Simulation summary

Task: estimate the r²SCAN with semicore states result for a Ga atom (bonded to 4 O at 1.83 to 1.88 Å) in a-InGaZnO (In:Ga:Zn = 5:1:3) (sample 3, generated by quenching, no defect introduced) (remark: such values missed their lab check; a learned potential made the glass).
Answer: ⁷¹Ga quadrupole coupling constant (C_Q) 6.9 MHz